Computed values

## Sn(100) [I4_1/amd]/CuScS2(11-20) [P3m1]
r2SCAN+rVV10 results
remark: this method failed a lab check: work of separation
interface separation energy: 0.75 J m-2